Relaxed structures from a DFT study of interstitial Pt at the 90° Shockley partial in Si (Fd-3m)

They can include metastable forms and reference structures, such as a clean host or a free molecule. Learned potentials proposed many of the starting structures, and made any amorphous part.

The defect in the dipole's cell (PtSi576), relaxed in r2SCAN:
577
Lattice="18.8602 -18.9094 0.0129 21.0645 18.9094 -0.0214 0 0 15.3992" pbc="T T T"
Si 19.641 -16.15 0.023
Si 21.829 -15.349 0.023
Si 15.09 -12.979 0.012
Si 21.738 -12.993 0.015
Si 17.307 -12.188 0.018
Si 23.922 -12.167 0.012
Si 10.546 -9.847 0.014
Si 17.269 -9.826 0.014
Si 23.894 -9.827 0.007
Si 19.494 -9.046 0.012
Si 19.522 -6.687 0.011
Si 28.321 -5.964 0.017
Si 8.258 -5.88 0.011
Si 15.072 -5.892 0.005
Si 21.749 -5.9 0.006
Si 28.341 -3.629 0.02
Si 8.185 -3.507 0
Si 15.169 -3.527 0.004
Si 21.853 -3.541 0.006
Si 3.68 -2.757 0.023
Si 17.442 -2.754 0.003
Si 24.087 -2.754 -0.004
Si 17.739 -0.406 0.012
Si 1.086 0.397 0.032
Si 20.258 2.747 0.005
Si 7.341 2.79 0.003
Si 13.745 2.894 0.016
Si 29.312 3.441 0.044
Si 22.507 3.542 0.004
Si 15.954 3.604 0.006
Si 36.257 3.571 0
Si 29.36 5.838 0.022
Si 16.016 5.939 0.008
Si 22.617 5.901 0.003
Si 18.227 6.709 0.003
Si 24.861 6.678 0.006
Si 31.605 6.666 -0.011
Si 24.893 9.045 0.004
Si 18.249 9.055 0.006
Si 13.849 9.82 0.021
Si 20.457 9.844 -0.002
Si 27.128 9.83 0.015
Si 20.424 12.199 -0.004
Si 27.103 12.206 0.003
Si 22.631 12.994 -0.003
Si 22.537 15.353 -0.004
Si 18.109 16.115 -0.004
Si 30.543 -2.92 0.127
Si 3.351 -0.398 0.084
Si 7.632 0.428 0.073
Si 13.827 12.151 0.051
Si 13.35 0.613 0.263
Si 31.027 -0.677 0.549
Si 11.137 0.617 1.255
Si 33.226 -0.822 1.376
Si 11.72 -3.422 1.807
Si 10.58 2.867 1.76
Si 18.522 -15.345 1.95
Si 18.427 -12.985 1.942
Si 25.024 -12.962 1.923
Si 13.93 -12.232 1.941
Si 20.634 -12.197 1.938
Si 13.9 -9.845 1.932
Si 20.599 -9.84 1.934
Si 27.184 -9.825 1.906
Si 16.141 -9.051 1.941
Si 29.403 -9.106 1.924
Si 9.429 -9.034 1.945
Si 22.807 -9.043 1.934
Si 29.394 -6.789 1.929
Si 16.17 -6.677 1.942
Si 22.834 -6.692 1.931
Si 9.434 -6.631 1.932
Si 18.417 -5.902 1.937
Si 25.048 -5.912 1.923
Si 11.687 -5.821 1.871
Si 25.137 -3.559 1.925
Si 18.519 -3.54 1.939
Si 20.77 -2.75 1.928
Si 14.057 -2.7 1.908
Si 21.047 -0.399 1.911
Si 27.615 -0.428 1.875
Si 23.319 0.389 1.859
Si 37.708 0.408 1.92
Pt 33.634 1.391 1.921
Si 23.616 2.738 1.917
Si 4.077 2.76 1.937
Si 16.967 2.755 1.936
Si 19.192 3.545 1.932
Si 25.907 3.489 1.915
Si 6.228 3.606 1.907
Si 12.713 3.73 1.921
Si 19.298 5.9 1.929
Si 25.986 5.867 1.921
Si 32.74 5.886 1.918
Si 12.736 6.036 1.93
Si 14.951 6.737 1.933
Si 21.522 6.696 1.928
Si 8.342 6.763 1.862
Si 28.266 9.033 1.939
Si 14.954 9.064 1.943
Si 21.556 9.055 1.927
Si 17.153 9.846 1.93
Si 23.781 9.845 1.927
Si 17.118 12.189 1.928
Si 23.756 12.21 1.926
Si 19.314 12.976 1.924
Si 25.979 13.009 1.928
Si 19.221 15.323 1.918
Si 21.399 16.144 1.92
Si 21.081 18.505 1.927
Si 16.316 -16.139 1.956
Si 31.586 -6.027 2.013
Si 4.834 -3.534 1.951
Si 33.756 -2.974 1.959
Si 27.353 -2.788 1.951
Si 7.057 -2.704 1.958
Si 14.53 -0.372 2.009
Si 4.482 0.414 2.003
Si 16.748 0.401 1.96
Si 30.325 2.669 2.049
Si 32.608 3.531 2.008
Si 28.247 6.633 1.961
Si 31.556 -3.706 2.073
Si 6.794 -0.338 2.109
Si 29.823 0.333 2.289
Si 11.235 -0.341 3.463
Si 9.47 3.682 3.696
Si 26.09 -9.071 3.838
Si 26.093 -6.744 3.847
Si 12.793 -6.626 3.827
Si 28.308 -6.044 3.85
Si 21.848 -3.548 3.85
Si 24.073 -2.76 3.845
Si 10.659 -2.647 3.755
Si 24.293 -0.407 3.82
Si 36.657 -0.442 3.827
Si 26.511 0.365 3.768
Si 13.686 2.782 3.827
Si 22.52 3.539 3.844
Si 22.628 5.903 3.847
Si 9.452 6.006 3.764
Si 24.875 6.683 3.844
Si 24.91 9.059 3.846
Si 27.146 12.254 3.849
Si 22.622 12.984 3.849
Si 22.521 15.341 3.845
Si 19.65 -16.144 3.874
Si 21.835 -15.342 3.873
Si 15.093 -12.975 3.869
Si 21.737 -12.991 3.864
Si 17.31 -12.19 3.866
Si 23.929 -12.194 3.858
Si 10.544 -9.854 3.87
Si 23.891 -9.852 3.855
Si 17.274 -9.831 3.861
Si 12.777 -9.025 3.851
Si 19.497 -9.05 3.859
Si 19.525 -6.693 3.857
Si 15.056 -5.866 3.865
Si 21.748 -5.901 3.855
Si 8.322 -5.799 3.866
Si 28.331 -3.736 3.856
Si 34.832 -3.615 3.92
Si 15.128 -3.49 3.87
Si 8.31 -3.385 3.856
Si 3.657 -2.766 3.868
Si 17.422 -2.741 3.865
Si 3.337 -0.405 3.872
Si 17.723 -0.393 3.92
Si 1.105 0.405 3.85
Si 13.431 0.426 3.901
Si 19.994 0.396 3.869
Si 34.435 0.378 3.883
Si 20.27 2.748 3.854
Si 26.958 2.696 3.886
Si 34.044 2.781 3.938
Si 7.297 2.892 3.858
Si 15.902 3.553 3.856
Si 36.249 3.579 3.865
Si 29.353 5.825 3.915
Si 15.994 5.905 3.858
Si 18.209 6.686 3.852
Si 31.606 6.655 3.864
Si 11.644 6.771 3.851
Si 18.238 9.036 3.851
Si 11.639 9.09 3.857
Si 13.858 9.814 3.876
Si 20.447 9.834 3.853
Si 27.149 9.862 3.856
Si 13.841 12.137 3.906
Si 20.417 12.188 3.852
Si 16.023 12.951 3.868
Si 18.133 16.12 3.852
Si 30.467 -2.877 4.013
Si 29.281 3.424 3.997
Si 7.705 0.603 4.125
Si 29.917 -0.622 4.503
Si 9.909 0.608 5.125
Si 27.702 -0.616 5.508
Si 10.447 2.851 5.628
Si 11.71 -3.431 5.74
Si 37.744 0.402 5.74
Si 8.358 6.747 5.713
Si 16.323 -16.148 5.803
Si 18.525 -15.35 5.805
Si 18.422 -12.991 5.795
Si 25.025 -12.945 5.797
Si 13.944 -12.198 5.79
Si 20.629 -12.203 5.792
Si 13.916 -9.824 5.775
Si 20.591 -9.848 5.787
Si 27.195 -9.83 5.758
Si 22.799 -9.058 5.78
Si 29.4 -9.068 5.792
Si 9.426 -9.036 5.795
Si 16.153 -9.043 5.784
Si 16.181 -6.677 5.78
Si 22.818 -6.712 5.78
Si 29.397 -6.746 5.798
Si 9.432 -6.637 5.789
Si 31.602 -6.006 5.839
Si 18.426 -5.903 5.781
Si 25.029 -5.943 5.773
Si 11.681 -5.828 5.765
Si 4.819 -3.551 5.784
Si 25.09 -3.608 5.773
Si 18.531 -3.545 5.779
Si 27.3 -2.898 5.761
Si 20.78 -2.751 5.777
Si 33.702 -2.795 5.808
Si 7.028 -2.707 5.773
Si 14.018 -2.693 5.818
Si 21.061 -0.402 5.787
Si 33.412 -0.433 5.76
Si 4.319 0.408 5.825
Si 16.589 0.407 5.844
Si 23.299 0.402 5.767
Si 16.954 2.749 5.783
Si 4.081 2.773 5.786
Si 23.588 2.752 5.783
Si 19.188 3.538 5.776
Si 25.857 3.528 5.788
Si 32.834 3.526 5.828
Si 6.238 3.63 5.801
Si 12.66 3.582 5.754
Si 12.705 5.927 5.761
Si 19.296 5.897 5.776
Si 25.97 5.894 5.779
Si 32.782 5.897 5.783
Si 14.917 6.693 5.783
Si 21.523 6.686 5.774
Si 28.227 6.668 5.81
Si 14.938 9.032 5.797
Si 21.556 9.046 5.775
Si 28.257 9.054 5.789
Si 17.146 9.811 5.778
Si 23.781 9.833 5.773
Si 17.125 12.151 5.777
Si 23.751 12.198 5.771
Si 19.312 12.976 5.779
Si 25.972 12.994 5.773
Si 19.228 15.331 5.782
Si 21.412 16.144 5.776
Si 21.134 18.51 5.765
Si 31.578 -3.684 5.889
Si 6.528 -0.373 5.885
Si 14.266 -0.333 5.946
Si 30.618 2.679 5.889
Si 31.223 0.373 6.16
Si 9.815 -0.372 7.31
Si 26.772 0.33 7.523
Si 10.409 -2.679 7.598
Si 24.45 -0.411 7.632
Si 34.521 0.371 7.63
Si 9.467 3.675 7.587
Si 9.444 5.998 7.64
Si 19.654 -16.147 7.729
Si 21.839 -15.345 7.725
Si 15.075 -12.994 7.719
Si 21.744 -12.988 7.716
Si 17.296 -12.199 7.72
Si 23.928 -12.16 7.713
Si 10.547 -9.854 7.72
Si 17.264 -9.834 7.714
Si 23.901 -9.819 7.708
Si 19.49 -9.05 7.712
Si 12.785 -9.046 7.701
Si 26.108 -9.039 7.684
Si 12.814 -6.662 7.677
Si 19.52 -6.69 7.711
Si 26.128 -6.7 7.697
Si 8.258 -5.878 7.713
Si 15.07 -5.893 7.706
Si 21.748 -5.901 7.706
Si 28.34 -5.934 7.718
Si 28.382 -3.59 7.723
Si 34.811 -3.639 7.699
Si 8.185 -3.506 7.701
Si 15.167 -3.528 7.704
Si 21.852 -3.542 7.705
Si 3.683 -2.757 7.726
Si 17.441 -2.755 7.703
Si 24.087 -2.754 7.695
Si 17.738 -0.406 7.711
Si 36.733 -0.411 7.675
Si 1.104 0.4 7.748
Si 19.976 0.397 7.692
Si 20.255 2.746 7.706
Si 27.018 2.692 7.666
Si 34.015 2.706 7.732
Si 7.343 2.791 7.702
Si 13.745 2.894 7.715
Si 29.326 3.435 7.749
Si 22.502 3.543 7.707
Si 36.227 3.55 7.712
Si 15.954 3.604 7.705
Si 29.361 5.834 7.72
Si 16.017 5.938 7.707
Si 22.617 5.9 7.704
Si 11.648 6.738 7.681
Si 18.227 6.707 7.703
Si 24.861 6.678 7.707
Si 31.607 6.657 7.704
Si 24.892 9.045 7.705
Si 11.645 9.06 7.688
Si 18.25 9.053 7.706
Si 13.85 9.822 7.722
Si 20.458 9.844 7.702
Si 27.127 9.83 7.716
Si 20.426 12.198 7.703
Si 27.103 12.206 7.703
Si 16.023 12.936 7.692
Si 22.633 12.992 7.699
Si 22.541 15.351 7.701
Si 18.107 16.132 7.695
Si 30.595 -2.859 7.847
Si 3.362 -0.397 7.791
Si 7.632 0.429 7.773
Si 13.828 12.154 7.753
Si 13.349 0.612 7.962
Si 31.132 -0.614 8.344
Si 11.136 0.617 8.954
Si 33.331 -0.611 9.362
Si 11.72 -3.421 9.507
Si 10.579 2.867 9.46
Si 16.326 -16.146 9.649
Si 18.528 -15.344 9.649
Si 18.426 -12.987 9.641
Si 25.028 -12.959 9.623
Si 13.898 -12.253 9.641
Si 20.633 -12.197 9.638
Si 13.893 -9.86 9.632
Si 20.599 -9.841 9.633
Si 27.188 -9.821 9.605
Si 16.133 -9.06 9.64
Si 29.406 -9.099 9.623
Si 9.428 -9.033 9.645
Si 22.807 -9.042 9.633
Si 29.401 -6.78 9.628
Si 16.167 -6.684 9.641
Si 22.834 -6.692 9.63
Si 9.434 -6.63 9.632
Si 18.413 -5.906 9.636
Si 25.049 -5.911 9.622
Si 11.687 -5.82 9.571
Si 25.138 -3.559 9.622
Si 18.517 -3.543 9.638
Si 33.747 -2.899 9.637
Si 20.767 -2.752 9.626
Si 27.354 -2.787 9.649
Si 14.057 -2.699 9.608
Si 21.045 -0.401 9.61
Si 27.601 -0.429 9.568
Si 23.317 0.388 9.558
Si 37.713 0.401 9.628
Si 23.617 2.738 9.617
Si 4.085 2.762 9.638
Si 16.965 2.755 9.636
Si 32.731 3.392 9.638
Si 19.19 3.544 9.633
Si 25.909 3.488 9.614
Si 6.234 3.609 9.607
Si 12.713 3.729 9.62
Si 32.72 5.807 9.622
Si 19.298 5.898 9.628
Si 25.987 5.866 9.62
Si 12.736 6.035 9.629
Si 14.951 6.736 9.632
Si 21.522 6.694 9.628
Si 8.345 6.767 9.561
Si 28.266 9.032 9.639
Si 14.956 9.062 9.642
Si 21.557 9.053 9.629
Si 17.155 9.844 9.63
Si 23.781 9.845 9.627
Si 17.119 12.186 9.63
Si 23.757 12.209 9.627
Si 19.31 12.987 9.626
Si 25.98 13.009 9.629
Si 19.211 15.338 9.622
Si 21.397 16.142 9.622
Si 21.086 18.502 9.633
Si 31.593 -6.017 9.715
Si 4.836 -3.535 9.653
Si 7.059 -2.703 9.659
Si 14.53 -0.372 9.709
Si 4.49 0.416 9.708
Si 16.747 0.401 9.66
Si 30.38 2.647 9.73
Si 28.248 6.632 9.659
Si 31.574 -3.693 9.778
Si 6.799 -0.337 9.811
Si 29.797 0.339 9.993
Si 11.234 -0.34 11.162
Si 34.239 0.338 11.358
Si 9.471 3.682 11.396
Si 26.09 -9.072 11.536
Si 12.776 -9.027 11.548
Si 26.091 -6.745 11.546
Si 12.793 -6.628 11.525
Si 28.306 -6.046 11.548
Si 21.844 -3.551 11.547
Si 24.069 -2.761 11.541
Si 10.659 -2.646 11.455
Si 24.291 -0.407 11.519
Si 36.559 -0.416 11.494
Si 26.508 0.366 11.467
Si 33.982 2.705 11.531
Si 13.685 2.782 11.527
Si 22.52 3.538 11.543
Si 36.21 3.531 11.543
Si 22.629 5.901 11.547
Si 9.452 6.006 11.463
Si 24.875 6.682 11.543
Si 11.644 6.77 11.55
Si 18.24 9.033 11.549
Si 24.91 9.059 11.546
Si 20.415 12.19 11.549
Si 27.147 12.254 11.548
Si 22.621 12.984 11.548
Si 22.52 15.34 11.545
Si 18.102 16.145 11.544
Si 19.656 -16.146 11.57
Si 21.84 -15.341 11.571
Si 15.066 -13.011 11.561
Si 21.738 -12.991 11.563
Si 17.29 -12.213 11.563
Si 23.929 -12.195 11.557
Si 10.546 -9.863 11.563
Si 23.891 -9.852 11.554
Si 17.263 -9.848 11.56
Si 19.488 -9.06 11.558
Si 19.52 -6.7 11.555
Si 15.055 -5.867 11.564
Si 21.744 -5.906 11.553
Si 8.321 -5.798 11.565
Si 28.327 -3.739 11.554
Si 34.811 -3.615 11.591
Si 15.128 -3.491 11.569
Si 8.311 -3.385 11.556
Si 3.656 -2.767 11.567
Si 17.421 -2.742 11.565
Si 3.34 -0.406 11.573
Si 17.723 -0.393 11.62
Si 1.109 0.404 11.551
Si 13.431 0.426 11.6
Si 19.995 0.395 11.569
Si 20.27 2.747 11.553
Si 26.978 2.696 11.575
Si 7.299 2.892 11.559
Si 15.901 3.553 11.556
Si 29.354 5.824 11.614
Si 15.994 5.904 11.557
Si 31.605 6.644 11.552
Si 18.209 6.684 11.551
Si 11.639 9.088 11.555
Si 13.858 9.809 11.574
Si 20.446 9.835 11.552
Si 27.149 9.862 11.555
Si 13.842 12.13 11.603
Si 16.019 12.952 11.562
Si 30.462 -2.879 11.709
Si 29.314 3.423 11.676
Si 7.708 0.603 11.826
Si 29.895 -0.627 12.185
Si 9.91 0.608 12.826
Si 27.692 -0.622 13.209
Si 10.448 2.851 13.329
Si 11.71 -3.431 13.439
Si 33.391 -0.428 13.373
Si 37.7 0.391 13.415
Si 8.358 6.745 13.412
Si 21.106 18.508 13.445
Si 16.314 -16.155 13.487
Si 18.518 -15.356 13.491
Si 18.418 -12.996 13.49
Si 25.024 -12.946 13.496
Si 13.941 -12.204 13.484
Si 20.625 -12.207 13.489
Si 20.588 -9.852 13.485
Si 13.915 -9.828 13.471
Si 27.193 -9.833 13.457
Si 22.795 -9.061 13.478
Si 29.399 -9.072 13.49
Si 9.426 -9.036 13.487
Si 16.151 -9.046 13.482
Si 29.394 -6.751 13.495
Si 16.181 -6.679 13.478
Si 22.814 -6.715 13.478
Si 9.433 -6.638 13.485
Si 31.601 -6.013 13.533
Si 18.426 -5.904 13.48
Si 25.024 -5.948 13.47
Si 11.681 -5.828 13.463
Si 4.819 -3.551 13.483
Si 25.08 -3.612 13.469
Si 18.532 -3.546 13.478
Si 27.288 -2.905 13.455
Si 20.781 -2.752 13.476
Si 33.697 -2.79 13.494
Si 7.028 -2.707 13.472
Si 14.018 -2.693 13.517
Si 21.063 -0.402 13.487
Si 4.321 0.408 13.525
Si 16.589 0.407 13.544
Si 23.301 0.401 13.468
Si 16.954 2.749 13.483
Si 4.08 2.772 13.486
Si 23.595 2.751 13.478
Si 19.188 3.538 13.475
Si 25.866 3.527 13.477
Si 32.829 3.515 13.473
Si 6.237 3.629 13.502
Si 12.66 3.583 13.454
Si 12.704 5.927 13.461
Si 19.296 5.897 13.476
Si 25.972 5.893 13.479
Si 32.779 5.889 13.471
Si 14.917 6.692 13.482
Si 21.524 6.686 13.472
Si 28.227 6.668 13.508
Si 14.938 9.03 13.496
Si 21.556 9.045 13.473
Si 28.257 9.054 13.487
Si 17.146 9.808 13.474
Si 23.781 9.833 13.473
Si 17.124 12.147 13.467
Si 23.751 12.198 13.47
Si 19.307 12.982 13.471
Si 25.972 12.994 13.472
Si 19.216 15.338 13.467
Si 21.403 16.144 13.47
Si 31.575 -3.693 13.579
Si 6.529 -0.373 13.585
Si 14.266 -0.333 13.646
Si 30.612 2.678 13.589
Si 31.204 0.366 13.821
Si 9.815 -0.373 15.01
Si 26.776 0.328 15.228
Si 34.549 0.366 15.206
Si 10.409 -2.68 15.297
Si 24.453 -0.412 15.333
Si 9.466 3.675 15.287
Si 9.442 5.997 15.34
Si 26.099 -9.052 15.383
Si 12.786 -9.045 15.397
Si 12.815 -6.661 15.375
Si 26.112 -6.717 15.396
Si 34.81 -3.651 15.389
Si 36.734 -0.434 15.369
Si 19.977 0.398 15.392
Si 27.012 2.691 15.363
Si 34.043 2.79 15.362
Si 11.647 6.737 15.381
Si 11.643 9.058 15.387
Si 16.025 12.926 15.381
